First-principles data

With RPBE on r²SCAN geometries, we obtain for manganese hopping between interstitial positions in Ta₄N₅ in No. 87 (remark: not checked against measurements) an E_m (3D) of 4.27 eV and a dissolution energy of Mn at the rate-limiting saddle point (reference: bulk manganese) of 6.10 eV.
Calculations on the reaction Sc(N(CH3)2)3* → Sc(CH3NCH2)(N(CH3)2)2* + H* on Sc/Si-terminated ScSi(010) (axes c < a < b) with harmonic transition-state theory on r²SCAN+rVV10//rev-vdW-DF2 (remark: the same calculation in rev-vdW-DF2 missed its lab check on barriers; the barrier may be too low, as DFT didn't follow the whole path) yield a log₁₀ of the forward rate constant k_f (s⁻¹) at 200 °C of 5.4, a log₁₀ of the forward rate constant k_f (s⁻¹) at 300 °C of 6.6, a log₁₀ of the forward rate constant k_f (s⁻¹) at 400 °C of 7.5, a log10 of the site-normalized backward rate constant in s⁻¹ at unit coverages, 300 °C of 0.1 and a common logarithm of the reaction probability per molecule striking the surface from the gas at 300 °C of 0.0.
With HSE06-D3(BJ)//r²SCAN+rVV10, we obtain for the etch step (*NH)2(*O)Si(OH) + HF(g) + NH3(g) → (*NH)2(*O)SiF + H2O(g) + NH3(g) (HF replacing OH, with NH3 as the proton's relay) on amorphous Si2N2O with 1.7 NH2, 3.4 OH and 3.4 NH per nm² (at the Si that starts bonded to O at 1.62, O at 1.66, N at 1.70 and N at 1.73 Å, whose 1.62 Å bond breaks, 1.18 nm² cell) (remark: not checked against measurements; its edge-sharing tetrahedra may be unusually reactive; one patch of a glass that a learned potential made; one site of one small amorphous model; the surface is metastable, as it has a lower form) a ΔE (separated reactants → separated products) of -0.24 eV, an E(adsorbed products) − E(separated reactants) of -0.97 eV and a desorption energy E_des of both gas-phase products of 0.72 eV.
With ωB97X-D3(BJ), we obtain for the activated complex in the gas-phase protolytic reaction between WCl₂F₃ and HF that yields WClF₄ and HCl (doublet path) an imaginary frequency magnitude of 649 cm⁻¹, a Hirshfeld charge of the first reactant fragment of 0.03 e and a N_α − N_β on the first reactant fragment of 0.97.
Calculations on an In atom (bonded to 6 O; 2.53 Å from the defect) at interstitial H (charge +1; as a hydroxyl; nearest metals Zn at 2.3 Å, Zn at 2.3 Å, In at 2.5 Å, In at 2.6 Å and In at 2.7 Å) in a-In-Zn-O (cation ratio In:Zn = 5:1) with LAK on r²SCAN geometries (remark: such values missed their lab check, which had only other elements; a learned potential made the glass) yield an indium-115 quadrupolar coupling C_Q of -275 MHz.
Calculations on randomly placed Nb atoms on Rh sites in Rh in Fm-3m (2.9 per 100 lattice sites) with LDA on PBEsol geometries yield a g(E_F), electronic density of states per atom at the Fermi level of 1.2 states/(eV atom).
Calculations on an ordered monolayer of the carboxylic acid C7H6O2 (R-COOH → RCOO* + ½ H2, R = phenyl) on bare β-Mo2N(001) (3.69 molecules per nm², 2 per cell) with rev-vdW-DF2 (remark: this kind of calculation missed its lab check; r2SCAN+rVV10's magnetism here may be an artefact; such changes were mostly too negative) yield a work function shift relative to the uncoated surface of -1.01 eV.
Calculations on the reaction MoH2Cp2* → MoH2(cyclo[CCHCHCHCH])(Cp)* + H* on Mo(111) with optB88-vdW//rev-vdW-DF2 (remark: the same calculation in rev-vdW-DF2 missed its lab check; it probably has a faster way to split; only an estimate, as no saddle converged; further bonds break past the saddle) yield a transition-state energy referenced to the vapour-phase reactant of -3.78 eV.
With DD-RSH-CAM, we obtain for Bi on Zn's site in zinc-blende ZnSe in F-43m a minimum Bi–Se interatomic distance in charge state -1 of 2.76 Å and a Bi off-site displacement, q = -1 of 1.04 Å.
With optB86b-vdW, we obtain for a bilayer of GaSe-type GaInS2 (S-In-Ga-S from the bottom) on GaSe-type GaInS2 (S-Ga-In-S from the bottom) sliding from AbbA BaaB to AbbA CbbC stacking (sites lettered from the bottom, anions in capitals) (remark: not checked against measurements; this method probably binds layers somewhat too strongly) an interlayer binding energy (in AbbA BaaB stacking) of 19.18 meV/Å², a ΔE_slide out of AbbA BaaB stacking of 15.26 meV per unit cell, a sliding barrier per area (out of AbbA BaaB stacking) of 1.271 meV/Å² and a sliding barrier out of AbbA CbbC stacking of 13.68 meV per unit cell.
Calculations on manganese on a lattice site (Mn_Ge) in diamond-cubic Ge (neutral, 3 unpaired electrons) with HSE06 hybrid DFT (remark: from a small supercell, whose images affect the defect strongly) yield a d(Mn–Ge) to the closest Ge atom of 2.48 Å, a radial force constant of the shortest Mn–Ge pair of 6.8 eV/Å², a 2nd to 4th shortest Mn–Ge interatomic distance of 2.50 Å and a Mn–Ge stretching force constant for the 2nd to 4th nearest Ge atoms of 5.2 eV/Å².
Calculations on a C atom (bonded to 3 H and C; one of 2 alike) of intact adsorbed ZnEt2 on hydroxylated MgO(111), with 13.1 bridging OH per nm² (coverage 1.09 per nm²) with PBEsol ΔSCF on r²SCAN+rVV10 geometries (remark: its lab check passed, but had no case like this) yield a C 1s core ionization energy (relative to the vacuum level of the surface with no adsorbate, calibrated using one experimental peak) of 287.94 eV.